Crystal & Symmetry & Case & Functional & Remark & Result \\
\hline
TaPO$_{5}$ & P4/nmm & neutral Ta vacancy defect (Vac$_\text{Ta}$), 28 atoms per supercell & r2SCAN meta-GGA & - & net magnetic moment of the simulation cell (spin only) 5 μ_B \\
TiPt2Se3Te3 & P3m1 & neutral Ti-on-Te antisite (site 3 of 3), 36-atom cell & HSE06+D3(BJ) & - & net magnetic moment of the simulation cell (spin only) 0.398 μ_B; highest spin magnetic moment among all atomic sites 0.305 μ_B \\
Ag$_{3}$NO$_{3}$Se & R3c & Mn incorporated on the Ag sublattice (Mn$_\text{Ag}$), substituted fraction x = 1/12 & r2SCAN meta-GGA & doubtful: the moment doesn't fit the electron count, so bands are partly filled on this k-mesh & net magnetic moment of the simulation cell (spin only) 5.02 μ_B; highest spin magnetic moment among all atomic sites 4.202 μ_B \\
CsRbTeF6 & P3 & neutral Li interstitial, 27-atom cell & AM05 & - & net magnetic moment of the simulation cell (spin only) 1 μ_B; highest spin magnetic moment among all atomic sites 0.380 μ_B \\
Ba$_{2}$Sr$_{7}$ & P-31m & neutral interstitial H atom (H$_\text{i}$), 27 atoms per supercell & optPBE-vdW & doubtful & net magnetic moment of the simulation cell (spin only) 0.035 μ_B; highest spin magnetic moment among all atomic sites 0.011 μ_B \\
K$_{2}$NaRhH$_{6}$ & P-3m1 & Ca incorporated on the K sublattice (Ca$_\text{K}$), substituted fraction x = 1/12 & DFT (PBEsol) & doubtful & net magnetic moment of the simulation cell (spin only) 0.332 μ_B; highest spin magnetic moment among all atomic sites 0.022 μ_B \\
LiAlP2S6 & - & Pb substituting for P in a sheet, 1 in 8 & DFT (PBEsol) & - & net magnetic moment of the simulation cell (spin only) 1 μ_B; highest spin magnetic moment among all atomic sites 0.106 μ_B \\
Zn$_{7}$S$_{4}$Te$_{3}$ & R3m & neutral Zn vacancy defect (Vac$_\text{Zn}$) (site 3 of 7), 42 atoms per supercell & DFT-LDA & doubtful & net magnetic moment of the simulation cell (spin only) 0.004 μ_B \\